DFT results

polar orthorhombic (Pca21) Hf0.5Zr0.5O2 with Zn on 3.12% of the cation sites and compensating vacancies on 1.56% of the O sites, (111) film at -2% biaxial strain, one quasi-random Zr16Hf15ZnO63 cell, single domain, axis 1 the long one and 3 along the polarization as counted from fluorite by r²SCAN+rVV10 -> piezoelectric tensor component e33 at fixed internal coordinates 0.60 C/m2, piezoelectric tensor component e33, internal-displacement contribution -2.52 C/m2, frozen-ion elastic constant C33 451 GPa
wurtzite-structure AlN containing 8.33 at.% beryllium and 8.33 at.% silicon relative to total cations, stress-free, one quasi-random Al40Be4Si4N48 cell, single domain by r²SCAN+rVV10 -> piezoelectric tensor component e33 at fixed internal coordinates -0.44 C/m2, piezoelectric tensor component e33, internal-displacement contribution 1.86 C/m2, frozen-ion elastic constant C33 488 GPa
wurtzite-structure GaN containing 16.7 at.% beryllium and 16.7 at.% zirconium relative to total cations, stress-free, one quasi-random Ga32Be8Zr8N48 cell, single domain by r²SCAN+rVV10 -> piezoelectric tensor component e33 at fixed internal coordinates -0.87 C/m2, piezoelectric tensor component e33, internal-displacement contribution 2.85 C/m2, frozen-ion elastic constant C33 421 GPa
wurtzite-structure AlN containing 16.7 at.% zinc and 16.7 at.% zirconium relative to total cations, (0001) film at -1% biaxial strain, one quasi-random Al32Zn8Zr8N48 cell, single domain by r²SCAN+rVV10 -> piezoelectric tensor component e33 at fixed internal coordinates -0.68 C/m2, piezoelectric tensor component e33, internal-displacement contribution 2.50 C/m2, frozen-ion elastic constant C33 424 GPa
germanium-doped ZrO2 in the polar Pca2_1 phase, Ge on 6.25% of cation sites, (001) film at +2% biaxial strain, one quasi-random Zr30Ge2O64 cell, single domain, axis 1 the long one and 3 along the polarization as counted from fluorite by r²SCAN+rVV10 -> piezoelectric tensor component e33 at fixed internal coordinates 0.51 C/m2, piezoelectric tensor component e33, internal-displacement contribution -2.79 C/m2, frozen-ion elastic constant C33 411 GPa
lanthanum- and germanium-doped Pca2_1 ZrO2 with the two dopants on 12.5% and 6.25% of the cation sites respectively and 3.12% of the O sites vacant for charge compensation, stress-free, one quasi-random Zr26La4Ge2O62 cell, single domain, axis 1 the long one and 3 along the polarization as counted from fluorite by r²SCAN+rVV10 (remark: the polar phase is strongly distorted; a more distorted form of the stress-free polar phase is lower) -> piezoelectric tensor component e33 at fixed internal coordinates 0.46 C/m2, piezoelectric tensor component e33, internal-displacement contribution -1.10 C/m2, frozen-ion elastic constant C33 398 GPa
silicon-doped ZrO2 in the polar Pca2_1 phase, Si on 6.25% of cation sites, (111) film at +1% biaxial strain, one quasi-random Zr30Si2O64 cell, single domain, axis 1 the long one and 3 along the polarization as counted from fluorite by r²SCAN+rVV10 (remark: the polar phase is strongly distorted) -> piezoelectric tensor component e33 at fixed internal coordinates 0.50 C/m2, piezoelectric tensor component e33, internal-displacement contribution -1.86 C/m2, frozen-ion elastic constant C33 442 GPa
Sc/Ta co-substituted Pca2₁ Hf0.5Zr0.5O2 (Sc on 12.5% of cation sites, Ta on 12.5% of cation sites), stress-free, one quasi-random Hf12Zr12Sc4Ta4O64 cell, single domain, axis 1 the long one and 3 along the polarization as counted from fluorite by r²SCAN+rVV10 -> piezoelectric tensor component e33 at fixed internal coordinates 0.64 C/m2, piezoelectric tensor component e33, internal-displacement contribution -2.16 C/m2, frozen-ion elastic constant C33 442 GPa